Computed values

Task: estimate the HSE12 result for Al3BNP3 (Cm).
Answer: calculated smallest direct gap 1.200 eV

Q: What does PBEsol+SOC give for the (10-11) facet of Fe7Zr6 (R-3m, no. 166) (4.2 Å film)?
A: The density of states within about 0.2 eV of the Fermi level is 1.378 states/eV per atom, the largest spin moment on one atom is 2.302 μB and the largest orbital moment on one atom, in size is 0.061 μB.

Q: What does DFT (LDA) give for the (11-20) surface of TiPtGa (P63/mmc) (4.4 Å film)?
A: The density of states within about 0.2 eV of the Fermi level is 1.023 states/eV per atom.

Task: estimate the DFT-r2SCAN result for neutral V_Ag in Ag4Au4Sn (I4/mmm, no. 139) (27-atom cell, from the pure elements).
Answer: defect formation energy 0.63 eV

Task: estimate the DFT-r2SCAN result for Bi substituting for Co (site 1 of 2) in LiCoSO4F (P-1) (1 in 4).
Answer: net spin moment of the cell 8 μB and largest spin moment on one atom 2.456 μB

Q: What does DFT-PBEsol give for Ir_Co in CoNiTiZn (F-43m, no. 216) (1 in 8)?
A: The lattice constant a is 5.784 Å, the mean distance from the doped site to its 8 nearest neighbours is 2.563 Å and the change in volume per atom is 1.400 %.

Q: What does DFT-HSE06 give for the (100) surface of NbMoN (P4/nmm) (6.1 Å film)?
A: The calculated band gap is 0.00 eV.

Task: estimate the DFT-r2SCAN result for the (010) facet of AsMgPSi (Cc, no. 9) (8.3 Å film).
Answer: electron affinity 4.26 eV

Q: What does DFT-r2SCAN give for the (110) facet of Au4Nb (I4/m, no. 87) (4.5 Å film)?
A: The work function is 4.88 eV.

Q: What does MACE-MPA-0 (machine-learned potential) give for neutral V_Ca (site 2 of 2) in AgCa2Se4Y (P2/m, no. 10) (32-atom cell, from the pure elements) (remark: doubtful)?
A: The defect formation energy is 4.28 eV.

Task: estimate the DFT-PBEsol result for C2Mg (P42/mnm, no. 136).
Answer: calculated band gap 2.32 eV

Q: What does OFR2 give for Ga_Al (site 2 of 2) in Al3La9N2 (P-3m1, no. 164) (1 in 6)?
A: The density of states within about 0.4 eV of the Fermi level is 0.885 states/eV per atom.

Q: What does DFT-HSE06 give for a (10-10)-oriented slab of InLa3Ru (about 13 Å thick (on the ordered crystal's own axes), with Lu for the outermost La)?
A: The work function is 3.17 eV.

Q: What does DFT-HSE06 give for the (100) facet of La3Pd (Pnma, no. 62) (3.6 Å film)?
A: The density of states within about 0.2 eV of the Fermi level is 1.509 states/eV per atom.

Measurements on bulk B12U (cubic B12U type, Fm-3m) find a band gap of 0 eV (a metal, no gap).
Q: What does rVV10 give for the (001) facet of B12U (Fm-3m, no. 225) (3.7 Å film)?
A: The calculated band gap is 0.00 eV.

Task: estimate the DFT-PBEsol result for MnO6PbTe (P312, no. 149) (remark: not the ground state).
Answer: shear modulus (Hill average) 49.06 GPa, Young's modulus (Hill average) 127.8 GPa, elastic constant C11 231.3 GPa, elastic constant C12 108.0 GPa, elastic constant C13 63.42 GPa and elastic constant C33 116.7 GPa

Task: estimate the DFT-PBEsol result for neutral V_Ni (10-fold site) in GaNi7P2 (I4/mmm, no. 139) (50-atom cell, from the pure elements).
Answer: defect formation energy 1.11 eV

Q: What does DFT-r2SCAN give for Zn_Al (site 1 of 2) in AlRbS2 (C2, no. 5) (25% Zn)?
A: The calculated widest gap near the Fermi level is 3.698 eV and the calculated gap between filled and empty levels is 0.000 eV.

Q: What does DFT-PBEsol give for the (101) surface of PtPd3Au2 (P4/mmm) (13.6 Å film)?
A: The surface energy is 1.73 J/m².

Task: estimate the MS2 result for Li_Zr in B1 NZr (12.5% Li).
Answer: density of states within about 0.4 eV of the Fermi level 0.253 states/eV per atom

Q: What does DFT-r2SCAN give for Te_P in AlGa3P2Sb2 (C2, no. 5) (1 in 8)?
A: The lattice constant a is 12.96 Å, the lattice constant b is 5.873 Å, the lattice constant c is 5.874 Å, the mean distance from the doped site to its 4 nearest neighbours is 2.702 Å and the change in volume per atom is 3.017 %.

Q: What does DFT-PBEsol give for neutral V_Co in CoGa5 (I4/mcm, no. 140) (24-atom cell)?
A: The density of states within about 0.4 eV of the Fermi level is 0.364 states/eV per atom.

Task: estimate the SevenNet-l3i5 (machine-learned potential) result for Nb6Ru7 (R-3m).
Answer: elastic constant C11 241.2 GPa, elastic constant C12 238.8 GPa, elastic constant C13 187.0 GPa, elastic constant C33 280.0 GPa and elastic constant C44 -8.21 GPa

Q: What does DFT-HSE06 give for Si_Co in delafossite CoO2Pd (R-3m, no. 166) (1 in 7)?
A: The density of states within about 0.4 eV of the Fermi level is 0.139 states/eV per atom.

Task: estimate the PET-MAD-S 1.6 (machine-learned potential) result for Si_Ga (next to 2 As and 2 P) in As2Ga5P2Sb (C2, no. 5) (1 in 15).
Answer: substitution energy 0.98 eV

Q: What does SG4 give for the (010) facet of CoSiZr (P21/m, no. 11) (7.5 Å film)?
A: The calculated band gap is 0.00 eV.

Task: estimate the DFT-r2SCAN result for Pb_Al (site 4 of 4) in Al9NbTa2 (I4/mmm, no. 139) (1 in 36).
Answer: density of states within about 0.4 eV of the Fermi level 0.157 states/eV per atom

Task: estimate the PBEsol+DMFT result for Ge2NiTa6 (P-62m, no. 189).
Answer: largest lasting moment of a d shell in the paramagnet 0.035 μB, largest instantaneous moment of a d shell 1.098 μB and mass enhancement of the quasiparticles 1.030

Q: What does AK13 give for Nb_Ni in NiO (R-3m, no. 166) (1 in 26) (remark: doubtful)?
A: The net spin moment of the cell is 0.039 μB and the largest spin moment on one atom is 1.519 μB.

Task: estimate the DFT-PBEsol result for a (010)-oriented slab of Mo3V (about 9 Å thick ({110} on the underlying cubic axes)).
Answer: work function 4.68 eV

Task: estimate the SCAN+rVV10 result for the (100) facet of CN3Ti6 (P21/m, no. 11) (8.0 Å film) (remark: doubtful: it includes the strain energy of another functional's geometry).
Answer: surface energy 2.83 J/m²

Q: What does DFT-r2SCAN give for the (101) facet of Mo5TaW4 (P4/mmm, no. 123) (9.3 Å film)?
A: The surface energy is 3.77 J/m².